Simulation summary

| crystal | space group | case | method | result | lab value |
|---|---|---|---|---|---|
| ScHf5 | Cm | at 1 GPa | DFT-PBEsol | density of states within about 0.2 eV of the Fermi level 0.674 states/eV per atom | - |
| Al1 Rh1 U1 | P-62m, #189 | +0.75% uniaxial strain parallel to [0001] | optB88-vdW | density of states within about 0.2 eV of the Fermi level 1.583 states/eV per atom; spin polarisation near the Fermi level 48.49 %; largest spin moment on one atom 1.791 μB | unstrained Al1 Rh1 U1 (ZrNiAl type, P-62m): ordered moment = 0.94 μB (for U, polarized neutron diffraction) |
| La1 Pt1 Ru1 Si2 | P4/nmm, #129 | - | BLYP | density of states within about 0.2 eV of the Fermi level 0.430 states/eV per atom | - |
| C1 Mo2 Sn2 | P63/mmc, #194 | - | AM05 | density of states within about 0.2 eV of the Fermi level 0.506 states/eV per atom | - |